Calculated properties

* heavily doped Si (Fd-3m) with In substituting for 1.56% of the host atoms (7.7×10²⁰ cm⁻³), neutral dopants in a periodic supercell, undoped r2SCAN lattice parameters, without SOC: HSE06 on r²SCAN geometries (remark: not checked against measurements) Ev(doped) − Ev(undoped) for the lowest sublevel of the split edge -0.660 eV, SW of the lowest VBM sublevel 15 %, doping shift ΔEv of the second-lowest-energy component of the split VB edge 0.224 eV, spectral weight of the second-lowest sublevel of the split valence band edge 83 %
* arsenic-doped 2H-MoSe2 (P63/mmc) at a doping concentration of 2.0×10²¹ cm⁻³ (6.25% of Se sites), neutral dopants periodically arranged in the layered bulk, cell fixed to the undoped r2SCAN+rVV10 one, spin-orbit interaction omitted: TASK on r²SCAN+rVV10 geometries (remark: not checked against measurements) Ev(doped) − Ev(undoped) for the lowest sublevel of the split edge -0.530 eV, SW of the lowest VBM sublevel 17 %, doping shift ΔEv of the second-lowest-energy component of the split VB edge 0.292 eV, spectral weight of the second-lowest sublevel of the split valence band edge 80 %
* 4H-SiC (P63mc) with Bi on 2.08% of the C sites (1.0×10²¹ cm⁻³), periodic array of neutral dopants, site beside 4 Si (hexagonal), at the undoped r2SCAN lattice, site symmetry 3m, no spin-orbit coupling: HSE06 on r²SCAN geometries (remark: not checked against measurements; another form is close in energy, and other methods may prefer it; the valence band edge is ill-defined) Ev(doped) − Ev(undoped) for the lowest sublevel of the split edge -0.296 eV, SW of the lowest VBM sublevel 48 %, doping shift ΔEv of the second-lowest-energy component of the split VB edge 0.413 eV, spectral weight of the second-lowest sublevel of the split valence band edge 46 %
* nitrogen-doped diamond (Fd-3m, 1.56% of C sites substituted, 2.8×10²¹ cm⁻³), neutral dopants in a periodic supercell, lattice constants fixed at the undoped r2SCAN values, 3m site symmetry, without SOC: LAK on r²SCAN geometries (remark: not checked against measurements) energy of the lowest minority-spin VBM-derived level relative to the undoped VBM -0.098 eV, minority-spin spectral weight of the lowest VBM sublevel 66 %, dopant-induced shift ΔE of the second-lowest sublevel of the minority-spin valence-band edge 0.187 eV, minority-spin spectral weight carried by the second-lowest level arising from the splitting of the valence band maximum (VBM) 30 %
* SiGe (space group F-43m) doped with Tl to 1.5×10²¹ cm⁻³ (6.25% substitution of Ge), long-range-ordered alloy, regularly spaced neutral dopants, constrained to the pristine r2SCAN cell, no SO coupling: LAK on r²SCAN geometries (remark: not checked against measurements) Ev(doped) − Ev(undoped) for the lowest sublevel of the split edge -0.899 eV, SW of the lowest VBM sublevel 14 %, doping shift ΔEv of the second-lowest-energy component of the split VB edge 0.334 eV, spectral weight of the second-lowest sublevel of the split valence band edge 83 %
* β-Ga2O3 (space group C2/m) doped with 1.6×10²¹ cm⁻³ La (4.17% substitution on the Ga sublattice), dopants: neutral and periodic, site neighbors: 6 O, lattice: undoped r2SCAN, site symmetry: m, SOC: off: LAK on r²SCAN geometries (remark: not checked against measurements) Ev(doped) − Ev(undoped) for the lowest sublevel of the split edge -0.061 eV, SW of the lowest VBM sublevel 7 %, doping shift ΔEv of the second-lowest-energy component of the split VB edge 0.002 eV, spectral weight of the second-lowest sublevel of the split valence band edge 73 %
* In2O3:Nb (Ia-3, [Nb] = 9.5×10²⁰ cm⁻³, 3.12% of In sites), r2SCAN cell dimensions of the dopant-free crystal, periodic neutral dopants on 6-coordinate sites with O ligands, local point group 2, spin-orbit effects excluded: HSE06 on r²SCAN geometries (remark: not checked against measurements; another form is close in energy, and other methods may prefer it; its carriers just fill a band of the ordered array, and might be free in a random alloy) Ev(doped) − Ev(undoped) for the lowest sublevel of the split edge -0.304 eV, SW of the lowest VBM sublevel 9 %, doping shift ΔEv of the second-lowest-energy component of the split VB edge -0.060 eV, spectral weight of the second-lowest sublevel of the split valence band edge 81 %
* 3C-SiC (F-43m) with Al on 0.926% of the C sites (4.5×10²⁰ cm⁻³), periodic array of neutral dopants, at the undoped r2SCAN lattice, no spin-orbit coupling: DFT-r2SCAN (remark: not checked against measurements) ΔE on doping, lowest split VBM level (majority spin) -0.072 eV, spectral weight, lowest split VBM level (majority spin) 87 %, shift due to doping of the second-lowest majority-spin level arising from the splitting of the valence band maximum (VBM) 0.924 eV, spectral weight of the second-lowest VBM-derived level (majority spin) 9 %
* vanadium-doped 2H-WS2 (P63/mmc) at a doping concentration of 2.3×10²¹ cm⁻³ (12.5% of W sites), neutral dopants periodically arranged in the layered bulk, cell fixed to the undoped r2SCAN+rVV10 one, spin-orbit interaction omitted: LAK on r²SCAN+rVV10 geometries (remark: not checked against measurements) Ev(doped) − Ev(undoped) for the lowest sublevel of the split edge -0.874 eV, SW of the lowest VBM sublevel 8 %, doping shift ΔEv of the second-lowest-energy component of the split VB edge 0.268 eV, spectral weight of the second-lowest sublevel of the split valence band edge 91 %
* SiGe (F-43m) at a substitutional In doping level of 7.3×10²⁰ cm⁻³ (Ge-site dopant fraction x = 3.12%), long-range-ordered alloy, regularly spaced neutral dopants, constrained to the pristine r2SCAN cell, no SO coupling: LAK on r²SCAN geometries (remark: not checked against measurements) Ev(doped) − Ev(undoped) for the lowest sublevel of the split edge -0.784 eV, SW of the lowest VBM sublevel 9 %, doping shift ΔEv of the second-lowest-energy component of the split VB edge 0.171 eV, spectral weight of the second-lowest sublevel of the split valence band edge 89 %
* 3C-SiC (F-43m) containing 3.0×10²¹ cm⁻³ of substitutional Te_C (6.25% of the C sublattice), neutral dopants in a periodic supercell, undoped r2SCAN lattice parameters, without SOC: HSE06 on r²SCAN geometries (remark: not checked against measurements) Ev(doped) − Ev(undoped) for the lowest sublevel of the split edge -0.974 eV, SW of the lowest VBM sublevel 20 %, doping shift ΔEv of the second-lowest-energy component of the split VB edge 0.191 eV, spectral weight of the second-lowest sublevel of the split valence band edge 76 %
* In2O3:F (Ia-3, 4.17% of O sites, [F] = 1.9×10²¹ cm⁻³), neutral dopants in a periodic supercell, undoped r2SCAN lattice parameters, without SOC: DFT-r2SCAN (remark: not checked against measurements) Ev(doped) − Ev(undoped) for the lowest sublevel of the split edge -0.098 eV, SW of the lowest VBM sublevel 35 %, doping shift ΔEv of the second-lowest-energy component of the split VB edge -0.021 eV, spectral weight of the second-lowest sublevel of the split valence band edge 60 %
* Zn-site-doped ZnO (P63mc, [Si]/([Si]+[Zn]) = 6.25%, N_Si = 2.6×10²¹ cm⁻³), neutral dopants in a periodic supercell, undoped r2SCAN lattice parameters, without SOC: LAK on r²SCAN geometries (remark: not checked against measurements) Ev(doped) − Ev(undoped) for the lowest sublevel of the split edge -0.694 eV, SW of the lowest VBM sublevel 8 %, doping shift ΔEv of the second-lowest-energy component of the split VB edge -0.039 eV, spectral weight of the second-lowest sublevel of the split valence band edge 67 %
* heavily doped InGaZnO4 (R3m) in which 1.4×10²¹ selenium atoms per cm³ replace 2.78% of the oxygen atoms, crystal with Ga and Zn in separate layers, periodic array of neutral dopants, site beside 1 Ga and 3 Zn, at the undoped r2SCAN lattice, site symmetry m, no spin-orbit coupling: DFT-r2SCAN (remark: not checked against measurements; another form is close in energy, and other methods may prefer it; the valence band edge is ill-defined) Ev(doped) − Ev(undoped) for the lowest sublevel of the split edge -0.259 eV, SW of the lowest VBM sublevel 48 %, doping shift ΔEv of the second-lowest-energy component of the split VB edge 0.501 eV, spectral weight of the second-lowest sublevel of the split valence band edge 36 %
* B-doped 4H-SiC (P6₃mc, 3.0×10²¹ cm⁻³, 6.25% of Si sites substituted), ordered neutral h-site dopants, 4 C neighbors, undoped-host lattice (r2SCAN), site sym. 3m, w/o SOC: TASK on r²SCAN geometries (remark: not checked against measurements; another form is close in energy, and other methods may prefer it) Ev(doped) − Ev(undoped) for the lowest sublevel of the split edge -0.407 eV, SW of the lowest VBM sublevel 12 %, doping shift ΔEv of the second-lowest-energy component of the split VB edge 0.341 eV, spectral weight of the second-lowest sublevel of the split valence band edge 86 %
* In-doped Si3Ge (P-4m2, 2.08% of Si sites substituted, 7.5×10²⁰ cm⁻³), ordered alloy, periodic array of neutral dopants, site beside 2 Si and 2 Ge, at the undoped r2SCAN lattice, site symmetry mm2, no spin-orbit coupling: TASK on r²SCAN geometries (remark: not checked against measurements; another form is close in energy, and other methods may prefer it) Ev(doped) − Ev(undoped) for the lowest sublevel of the split edge 0.142 eV, SW of the lowest VBM sublevel 46 %, doping shift ΔEv of the second-lowest-energy component of the split VB edge 0.190 eV, spectral weight of the second-lowest sublevel of the split valence band edge 44 %
* gallium-doped 4H-SiC (P6_3mc) with [Ga_C] = 7.6×10²⁰ cm⁻³ (1.56% of that sublattice), ordered neutral h-site dopants, 4 Si neighbors, undoped-host lattice (r2SCAN), site sym. 3m, w/o SOC: HSE06 on r²SCAN geometries (remark: not checked against measurements; another form is close in energy, and other methods may prefer it) ΔE on doping, lowest split VBM level (majority spin) -0.136 eV, spectral weight, lowest split VBM level (majority spin) 79 %, shift due to doping of the second-lowest majority-spin level arising from the splitting of the valence band maximum (VBM) 0.964 eV, spectral weight of the second-lowest VBM-derived level (majority spin) 17 %
* ZnO (P63mc) with Sb on 1.39% of the Zn sites (5.9×10²⁰ cm⁻³), periodic array of neutral dopants, at the undoped r2SCAN lattice, site symmetry 3m, no spin-orbit coupling: DFT-r2SCAN (remark: not checked against measurements; another form is close in energy, and other methods may prefer it) Ev(doped) − Ev(undoped) for the lowest sublevel of the split edge -0.273 eV, SW of the lowest VBM sublevel 14 %, doping shift ΔEv of the second-lowest-energy component of the split VB edge 0.037 eV, spectral weight of the second-lowest sublevel of the split valence band edge 81 %
* As-doped 4H-SiC (P6₃mc, 1.3×10²¹ cm⁻³, 2.78% of C sites substituted), ordered neutral h-site dopants, 4 Si neighbors, undoped-host lattice (r2SCAN), site sym. 3m, w/o SOC: DFT-r2SCAN (remark: not checked against measurements; another form is close in energy, and other methods may prefer it) Ev(doped) − Ev(undoped) for the lowest sublevel of the split edge -0.432 eV, SW of the lowest VBM sublevel 12 %, doping shift ΔEv of the second-lowest-energy component of the split VB edge 0.090 eV, spectral weight of the second-lowest sublevel of the split valence band edge 85 %
* 3C-SiC (F-43m) containing 3.0×10²¹ cm⁻³ of substitutional Al_C (6.25% of the C sublattice), neutral dopants in a periodic supercell, undoped r2SCAN lattice parameters, without SOC: DFT-r2SCAN (remark: not checked against measurements; its carriers are neither clearly free nor bound; the valence band edge is ill-defined) ΔE on doping, lowest split VBM level (majority spin) -0.561 eV, spectral weight, lowest split VBM level (majority spin) 61 %, shift due to doping of the second-lowest majority-spin level arising from the splitting of the valence band maximum (VBM) 1.391 eV, spectral weight of the second-lowest VBM-derived level (majority spin) 32 %
* Sn-doped 4H-SiC (P6₃mc, 3.0×10²¹ cm⁻³, 6.25% of C sites substituted), ordered neutral h-site dopants, 4 Si neighbors, undoped-host lattice (r2SCAN), site sym. 3m, w/o SOC: LAK on r²SCAN geometries (remark: not checked against measurements; another form is close in energy, and other methods may prefer it; the doped cell is a semimetal) Ev(doped) − Ev(undoped) for the lowest sublevel of the split edge -0.336 eV, SW of the lowest VBM sublevel 69 %, doping shift ΔEv of the second-lowest-energy component of the split VB edge 2.751 eV, spectral weight of the second-lowest sublevel of the split valence band edge 10 %
* 2H-MoSe2 (P63/mmc) with P on 2.08% of the Se sites (6.7×10²⁰ cm⁻³), bulk layered crystal, periodic array of neutral dopants, at the undoped r2SCAN+rVV10 lattice, no spin-orbit coupling: TASK on r²SCAN+rVV10 geometries (remark: not checked against measurements) Ev(doped) − Ev(undoped) for the lowest sublevel of the split edge -0.494 eV, SW of the lowest VBM sublevel 13 %, doping shift ΔEv of the second-lowest-energy component of the split VB edge 0.135 eV, spectral weight of the second-lowest sublevel of the split valence band edge 86 %
* 3C-SiC (F-43m) containing 1.8×10²¹ cm⁻³ of substitutional Sb_C (3.7% of the C sublattice), neutral dopants in a periodic supercell, undoped r2SCAN lattice parameters, without SOC: LAK on r²SCAN geometries (remark: not checked against measurements; the valence band edge is ill-defined) Ev(doped) − Ev(undoped) for the lowest sublevel of the split edge -0.331 eV, SW of the lowest VBM sublevel 60 %, doping shift ΔEv of the second-lowest-energy component of the split VB edge 0.776 eV, spectral weight of the second-lowest sublevel of the split valence band edge 35 %